According to r2SCAN ΔSCF on r2SCAN+rVV10 geometries, a C atom (in C8H13HfO; bonded to 3 H and C) of the adsorbed product of the step O-H* + Hf(MeCp)2Me(OMe) → O-Hf(MeCp)Me(OMe)* + MeCpH on monoclinic HfO2(-111) hydroxylated to 2.3 bridged and 2.3 terminal OH groups/nm² (coverage 0.76 per nm²) (remark: not checked against measurements; the product may have lower forms) has a core-level C 1s binding-energy shift (relative to C bonded to 3 H and C in gaseous Hf(MeCp)2Me(OMe)) of -0.30 eV, an initial-state part of the C 1s shift (relative to C bonded to 3 H and C in gaseous Hf(MeCp)2Me(OMe)) of 0.51 eV and a final-state (screening) part of the C 1s shift (relative to C bonded to 3 H and C in gaseous Hf(MeCp)2Me(OMe)) of -0.81 eV.